Simulation summary

crystal; system; method; remark; combined formation (lowest) and long-range migration energy, E_f + E_b, in the +2 charge state [eV]
O-vacancy defect in low-density a-InGaZnO₄ (4.75 g cm⁻³); 168-atom model no. 2, E_F = E_CBM, chemical potential from ½O₂; HSE06 (relaxed in HSE06); "a learned potential made the glass; not checked against measurements; the highest saddle's energy is only estimated"; 4.81